With HISS, we obtain for a TiTaNiAu(110) slab (P4mm, #99) (9.0 Å thin film) a calculated bandgap energy of 0.00 eV. With DFT-r2SCAN, we obtain for neutral v(Ag) in Ag6InGa8 (R-3, #148) (30 atoms per supercell) a N(E) within ~0.4 eV of EF of 0.287 states/eV per atom. Calculations on Ga(B) in LiCa4B3N6 (Im-3m, #229) (1 in every 6 substituted) with AM05 yield a calculated widest DOS gap near the Fermi level EF of 1.827 eV and a calculated energy gap between occupied and unoccupied states of 1.827 eV. With DFT-HSE06, we obtain for Cu2HfS3 (P21/m) a calculated bandgap energy of 1.43 eV. Calculations on Hf2TiSiGe (Cm, #8) with MACE-MPA-0 (machine-learned potential) yield a polycrystalline transverse sound velocity of 2.718 km/s and an elastic Debye temperature θD of 345.9 K. With PET-OMat-S (machine-learned potential), we obtain for Co2Al3Ga (Pn-3m) a formation energy per atom of -0.27 eV atom⁻¹. Calculations on the (110) surface of MgZrNi2 (Fm-3m) (6.6 Å film) with DFT-r2SCAN yield a calculated bandgap energy of 0.00 eV. Calculations on Co(Pt) in Pt2B (P63/mmc, #194) (1 in every 16 substituted) with AM05 (remark: doubtful) yield a net spin magnetization integrated over the cell of 1.483 Bohr magnetons. Calculations on neutral H(i) in SrIn4Ga3 (P4/mmm, #123) (32-atom supercell, referenced to the pure elements) with BEEF-vdW (remark: doubtful: it includes the strain energy of another functional's geometry) yield a ΔEf of 1.00 eV. With rMS-RPBEl, we obtain for Ti10B5CSi4 (Pm, #6) (remark: doubtful: it includes the strain energy of another functional's geometry) a formation energy per atom of -0.53 eV atom⁻¹. With WC, we obtain for Au3Sn2Bi (P21/m, #11) a N(E) within ~0.4 eV of EF of 0.410 states/eV per atom. Calculations on an YFePdSi2(100) slab (I-4m2, #119) (9.9 Å thin film) with DFT-r2SCAN (remark: doubtful) yield a net spin moment of 0.08 μB/atom. With DFT-PBEsol, we obtain for ordered Hf0.875Ti0.125C (C2/m, #12) a N(E) within ~0.4 eV of EF of 0.150 states/eV per atom, a G_VRH of 185.6 GPa, an E_Hill of 445.7 GPa and a Voigt-Reuss-Hill Poisson ratio ν_VRH of 0.201. Calculations on Zn(In) in delafossite copper indium oxide (R-3m, #166) (1 in every 7 substituted) with DFT-PBEsol yield a calculated widest DOS gap near the Fermi level EF of 0.591 eV and a calculated energy gap between occupied and unoccupied states of 0.000 eV. Calculations on the (10-10) surface of Ru3PtGa4 (R-3m) (3.7 Å film) with r2SCAN+D3(BJ) yield a work function of 4.63 eV. With DFT (LDA), we obtain for a HfPt2Cu(100) slab (Pmmn, #59) (9.1 Å thin film) a work function of 4.94 eV. With vdW-DF-C09, we obtain for a LiC2HO2(010) slab (P-1, #2) (4.7 Å thin film) an E_vac − E_VBM of 6.13 eV. Calculations on Au(Hg) in YHg3 (P63/mmc, #194) (1 in every 18 substituted) with DFT-PBEsol yield an energy of substitution of -0.24 eV. Calculations on SrWO4 (C2/c) with TPSSh yield a calculated widest DOS gap near the Fermi level EF of 5.432 eV and a calculated energy gap between occupied and unoccupied states of 5.432 eV. With DD-RSH-CAM, we obtain for Sc(Cr) in Ba2CrNbO6 (Fm-3m, #225) (1 in every 4 substituted) (remark: not the ground state) a calculated widest DOS gap near the Fermi level EF of 4.697 eV, a calculated energy gap between occupied and unoccupied states of 4.697 eV, a net spin magnetization integrated over the cell of 9 Bohr magnetons and a maximum spin magnetic moment on a single atom of 2.682 Bohr magnetons. Calculations on a CsVMo2O8(10-10) slab (P-3m1, #164) (14.7 Å thin film) with DFT-r2SCAN yield a maximum spin magnetic moment on a single atom of 1.509 Bohr magnetons. With MVS, we obtain for the (100) surface of NbSiC2 (Pmn21) (6.3 Å film) a calculated lowest direct bandgap of 0.380 eV. Calculations on a SrAuZn2Sn(100) slab (I4mm, #107) (6.7 Å thin film) with DFT-HSE06 yield a work function of 3.76 eV. Calculations on a CuAlGe(110) slab (F-43m, #216) (8.1 Å thin film) with r2SCAN+D3(BJ)-ATM+SOC yield a work function of 4.49 eV. Calculations on O1-nickel(IV) oxide (P-3m1, #164) with HSEsol yield a calculated widest DOS gap near the Fermi level EF of 2.546 eV and a calculated energy gap between occupied and unoccupied states of 2.546 eV. Calculations on Cr(Fe) in kagome iron monogermanide (1 in every 18 substituted) with DFT-PBEsol yield a lattice parameter along the a axis of 4.908 Å, a unit cell dimension c of 3.981 Å, a ⟨d⟩ from the doped site to its 10 NNs of 2.463 Å and a per-atom volume change ΔV/V0 of 0.754 %. Calculations on a VW8(110) slab (I4/mmm, #139) (13.3 Å thin film) with DFT-PBEsol yield a work function of 4.87 eV. With HSE03, we obtain for LaNb2Al4 (I4/mmm) a N(E) within ~0.2 eV of EF of 0.713 states/eV per atom. With DFT (LDA), we obtain for a Ti3Cu2Ga(101) slab (P4/mmm, #123) (10.8 Å thin film) a work function of 4.18 eV. Calculations on the (001) surface of Cd2SiO4 (Fddd) (5.9 Å film) with DFT-PBEsol yield an electron affinity (EA) of 5.38 eV. Calculations on neutral v(Mo) in HfMoO4 (Cmmm, #65) (24 atoms per supercell) with TM yield a N(E) within ~0.4 eV of EF of 0.183 states/eV per atom, a net spin magnetization integrated over the cell of 2 Bohr magnetons and a maximum spin magnetic moment on a single atom of 1.487 Bohr magnetons. With DFT-PBEsol, we obtain for an ordered In0.25Ga0.75(100) slab (I4/mmm, #139) (8.1 Å thin film) (remark: doubtful) a N(E) within ~0.2 eV of EF of 0.402 states/eV per atom.